Calculated properties

Q: What does SOGGA11 give for HfAg3NaS4 (space group No. 215) (remark: without LO-TO splitting)?
A: The ω_max(Γ) is 363 1/cm.

Task: estimate the DFT (r2SCAN) result for AgCo2Mg6 (space group No. 164).
Answer: C13 16.58 GPa, C33 134.5 GPa, C44 29.22 GPa, largest on-site spin moment 1.812 μB, Voigt-Reuss-Hill Poisson ratio ν_VRH 0.253 and polycrystalline longitudinal sound velocity 5.064 km s⁻¹

Task: estimate the TPSS result for CsPbBr3 (space group R-3c).
Answer: calculated band gap Eg 2.13 eV

Q: What does SevenNet-l3i5 (machine-learned potential) give for AlCaCuSe3 (space group No. 8)?
A: The bulk elastic modulus is 50 GPa.

Q: What does SCAN0 give for C8H12N4 (space group P-1) (+2.4% uniaxial strain along [001], other dimensions held)?
A: The calculated Eg^dir is 5.995 eV.

Task: estimate the PET-OMAD-S (machine-learned potential) result for ZnCdCs4Ge2 (space group No. 12) ((001) in-plane biaxial strain of +3%, no out-of-plane cell relaxation).
Answer: strain-induced change in total energy 6.457 meV/atom and ⟨σ∥⟩ (tension positive) 0.834 GPa

Task: estimate the DFT-PBEsol result for In3MgEu4 (space group No. 166).
Answer: ρ_calc 6.974 g/cc, avg. NN distance rNN 3.315 Å, a-axis lattice constant 5.478 Å, cell length c 26.85 Å and average Eu-site bond length (first coordination sphere) 3.487 Å

Q: What does LDA+SOC give for gamma′-Co3Nb?
A: The density of states N(E) averaged over approximately EF ± 0.2 eV is 1.064 states/eV per atom and the average band velocity magnitude at EF is 2.521 10⁵ m/s.